DFT results

According to SCAN, CrTi2 (space group I4/mmm, tetragonal) ((001) in-plane biaxial strain of -1.5%) has a near-Fermi-level density of states (DOS, window half-width ≈ 0.2 eV) of 1.554 states/eV per atom, an average band velocity magnitude at E_F of 2.553 10⁵ m/s, a strain energy E_s of 6.463 meV atom⁻¹ and a mean in-plane stress σ_∥ (positive = tensile) of -4.423 GPa.
At the PBEsol level, InNiY2 (space group P21/m, monoclinic) shows a near-Fermi-level density of states (DOS, window half-width ≈ 0.2 eV) of 0.600 states/eV per atom.